Simulation summary

SnKSb (P63mc) by r²SCAN+rVV10 -> maximum eigenvalue of the hole effective-mass tensor 1.21 m0, splitting between the top two valence bands at the VBM 0.73 eV, minimum CB to CB+1 separation ΔE_min around the CBM 0.49 eV, closest approach in energy of the top valence band to the next lower band around the VBM 0.59 eV, average effective mass of the heavier carrier 0.34 m0, electron–hole directional contrast 20.0
Mn4Se3S (P-43m) by r²SCAN+rVV10 -> maximum eigenvalue of the hole effective-mass tensor 4.95 m0, splitting between the top two valence bands at the VBM 0.22 eV, minimum CB to CB+1 separation ΔE_min around the CBM 0.16 eV, closest approach in energy of the top valence band to the next lower band around the VBM 0.00 eV
TiPbO3 (R3m) by DFT-r2SCAN -> maximum eigenvalue of the hole effective-mass tensor 0.70 m0, splitting between the top two valence bands at the VBM 1.40 eV, n-type Fermi surface complexity factor Nv*K* 3.6
zinc-blende MnSe by DFT-r2SCAN -> maximum eigenvalue of the hole effective-mass tensor 4.29 m0, splitting between the top two valence bands at the VBM 0.29 eV, minimum CB to CB+1 separation ΔE_min around the CBM 0.45 eV, closest approach in energy of the top valence band to the next lower band around the VBM 0.00 eV
Hg2GeO4 (Fddd) by r²SCAN+rVV10 -> maximum eigenvalue of the hole effective-mass tensor 3.71 m0, splitting between the top two valence bands at the VBM 0.26 eV, minimum CB to CB+1 separation ΔE_min around the CBM 2.86 eV, closest approach in energy of the top valence band to the next lower band around the VBM 0.00 eV, abs(Ec↑ − Ec↓) 0.00 eV, abs(Ev↑ − Ev↓) 0.00 eV
AgBa2NaH6 (P4/mmm) by DFT-r2SCAN -> maximum eigenvalue of the hole effective-mass tensor 0.86 m0, hole DOS mass 0.33 m0, splitting between the top two valence bands at the VBM 0.91 eV, closest approach in energy of the top valence band to the next lower band around the VBM 0.81 eV
TlSbSe2 (C2/c) by DFT-r2SCAN -> maximum eigenvalue of the hole effective-mass tensor 4.48 m0, splitting between the top two valence bands at the VBM 0.22 eV, minimum CB to CB+1 separation ΔE_min around the CBM 0.84 eV, closest approach in energy of the top valence band to the next lower band around the VBM 0.00 eV, largest effective mass of either carrier type along any direction 4.48 m0
Tl2Ga2Sb2O7 (P-3m1) by DFT-r2SCAN -> maximum eigenvalue of the hole effective-mass tensor 6.56 m0, splitting between the top two valence bands at the VBM 0.39 eV, minimum vertical separation between the two lowest conduction bands near the CBM 0.92 eV, closest approach in energy of the top valence band to the next lower band around the VBM 0.00 eV